Computed values

compound & space group & system & functional & volume per atom [Å³/atom] \\
\hline
zinc gallium fluoride ZnGaF5 & Immm, orthorhombic & - & r²SCAN & 12.5 \\
Mn3NbZn8 intermetallic & P3m1, trigonal & - & GGA-PBEsol & 13.6 \\
CuTeBiSe & R3m, rhombohedral & - & GGA-PBEsol & 30.0 \\
Co5Cu3 intermetallic & R-3m, rhombohedral & (0001)-plane biaxial strain: +1.5% & EAM (force field) & 11.6 \\